| Formula | System | Functional | Remark | Result |
|---|---|---|---|---|
| alpha-cristobalite SiO₂ (101) surface carrying 4.9 × 10¹⁴ single silanols/cm² | band of the Mo-O stretch of OH bonded to Mo (mixed with the motion of the slab's own bonds; one mode per cell) at the reacting site after the step O-MoCl3(OH)* + H2O → O-MoCl2(OH)2* + HCl (earlier: MoCl5 binds at O-H and loses Cl as HCl, then H2O replaces the grafted group's Cl with OH, releasing HCl), 1.6 nm² supercell | r2SCAN+rVV10 | the product may have lower forms | mean length of the bonds involved in the stretch 1.881 Å; longitudinal interatomic force constant (Cartesian IFC) of the bond 20.5 eV/Å² |
| single Hf atom on free-standing 1H-MoS₂ monolayer with a double O_S substitution at one S column | at its adsorption site | r2SCAN+rVV10 | the atom pulls one of the sheet's from its place | q_Bader(Hf) 1.78 e; Hirshfeld magnetic moment of Hf 0.00 μB; M_tot 0.0 μB; distance of closest approach between Hf and O atoms 1.80 Å; distance of closest approach between Hf and S atoms 2.61 Å; distance of closest approach between Hf and Mo atoms 2.76 Å |